Computed values

Ge3Si3N8 in Pm, O substituting for N (site 6 of 8), 12.5% O / vdW-DF-cx / calculated max. energy gap near E_F: 1.305 eV / calculated gap between the highest occupied and lowest unoccupied levels: 0.000 eV
ordered Sn₀.₂₅Si₀.₇₅O₂ in P2, #3 / MACE-MPA-0 (machine-learned potential) / heat of formation: -2.41 eV atom⁻¹
TaNbVN₃ in P3, #143, neutral Nb vacancy, supercell of 36 atoms / DFT-PBEsol / density of states within about 0.4 eV of the Fermi energy: 0.266 states/eV per atom
Ge3Si in P63mc, (10-10) surface, 10.4 Å film, hydrogen-capped / DFT (LDA) / valence band maximum below the vacuum level: 4.55 eV